First-principles data

two-layer NbNiTe$_5$ | r2SCAN+rVV10 (remark: this method failed a lab check: work of separation) | work of separation 0.359 J/m²